r2SCAN+SOC run on CuSn2Sb [R3m] (remark: doubtful: it includes the strain energy of another functional's geometry) finished: formation enthalpy = 0.2 eV/atom
r2SCAN meta-GGA run on trigonal cesium lithium scandium chloride (Cs2LiScCl6) [No. 164] finished: formation enthalpy = -2.4 eV/atom
optB88-vdW run on tetragonal AsBiGa2 [No. 122] (remark: doubtful: it includes the strain energy of another functional's geometry) finished: formation enthalpy = -0.1 eV/atom
BEEF-vdW run on tetragonal CLaSi2V2 [No. 123] finished: formation enthalpy = -0.6 eV/atom
DFT (PBEsol) run on NbV3Au4Al4 [C2/m] (remark: not the ground state) finished: formation enthalpy = -0.3 eV/atom
DFT (PBEsol) run on Rb5NaC2O6F2 [Pm] finished: formation enthalpy = -2.0 eV/atom
mBEEF run on SrMgPdGe2 [I-4m2] finished: formation enthalpy = -0.6 eV/atom
DFT-LDA run on tetragonal sodium lithium scandium selenide (NaLiSc2Se4) [No. 82] finished: formation enthalpy = -1.4 eV/atom
RPA@r2SCAN run on hexagonal potassium indium oxide (KInO2) [No. 194] finished: formation enthalpy = -1.9 eV/atom
DFT-LDA run on tetragonal ruthenium aluminide [No. 141] (remark: doubtful: it includes the strain energy of another functional's geometry) finished: formation enthalpy = -0.3 eV/atom; vs measured: RuAl (Pm-3m): formation enthalpy = -120 kJ/mol, or -0.64 eV/atom
r2SCAN+rVV10 run on hexagonal magnesium cadmium zinc telluride (MgCdZnTe3) [No. 186] finished: formation enthalpy = -0.7 eV/atom
HSE06+D3(BJ) run on monoclinic Mo2ReS5Te [No. 8] finished: formation enthalpy = -0.7 eV/atom
HSE06 hybrid DFT run on Cu2Sb [Fm-3m] finished: formation enthalpy = 0.1 eV/atom; vs measured: Cu2Sb (P4/nmm): formation enthalpy = -11.7 kJ/mol (298 K)
PET-OMAD-S (machine-learned potential) run on tetragonal GeS5Sr4 [No. 139] finished: formation enthalpy = -1.8 eV/atom
DFT-LDA run on orthorhombic strontium zinc oxide (Sr2ZnO3) [No. 71] finished: formation enthalpy = -2.7 eV/atom
r2SCAN+SOC run on orthorhombic AlAsGa4Sb4 [No. 44] finished: formation enthalpy = -0.3 eV/atom
r2SCAN meta-GGA run on orthorhombic intermetallic CoMo3 [No. 71] finished: formation enthalpy = 0.2 eV/atom
SCAN+rVV10 run on trigonal intermetallic La2AgIn3 [No. 156] finished: formation enthalpy = -0.7 eV/atom
r2SCAN+D3(BJ) run on RbMgCsF4 [I4mm] finished: formation enthalpy = -3.4 eV/atom
optPBE-vdW run on tetragonal intermetallic BaZn2GaSn [No. 107] finished: formation enthalpy = -0.4 eV/atom
rev-vdW-DF2 run on Au2InSnSb2 [R3m] finished: formation enthalpy = 0.0 eV/atom
r2SCAN meta-GGA run on tetragonal strontium copper oxide (SrCu2O2) [No. 141] finished: formation enthalpy = -1.5 eV/atom
HSE06 hybrid DFT run on TiTa2VC2 [Pm] (remark: doubtful: it includes the strain energy of another functional's geometry) finished: formation enthalpy = -0.7 eV/atom
DFT (PBEsol) run on triclinic gallium iron nitride (GaFeN8) [No. 2] (remark: doubtful: two programs disagree under PBEsol) finished: formation enthalpy = 0.4 eV/atom
r2SCAN meta-GGA run on rhombohedral indium gallium aluminum nitride (In2Ga2AlN5) [No. 160] finished: formation enthalpy = -0.5 eV/atom
r2SCAN meta-GGA run on tetragonal intermetallic PdIn6 [No. 123] finished: formation enthalpy = -0.2 eV/atom
PET-OMat-S (machine-learned potential) run on tetragonal scandium niobium tin germanide (Sc4Nb4Sn3Ge) [No. 107] finished: formation enthalpy = -0.5 eV/atom
DFT (PBEsol) run on monoclinic CSi6Sn [No. 6] finished: formation enthalpy = 0.2 eV/atom
DFT (PBEsol) run on tetragonal copper gallium diselenide [No. 121] finished: formation enthalpy = -0.3 eV/atom; vs measured: CuGaSe2 (I-42d): formation enthalpy = -316.6 kJ/mol
DFT (PBEsol) run on rhombohedral calcium aluminum zirconium oxide (CaAl2ZrO6) [No. 146] finished: formation enthalpy = -3.2 eV/atom
MACE-MPA-0 (machine-learned potential) run on monoclinic BaHfO5Si [No. 15] finished: formation enthalpy = -3.3 eV/atom
HSE06 hybrid DFT run on monoclinic As2Be2GeP2Sn [No. 5] finished: formation enthalpy = -0.3 eV/atom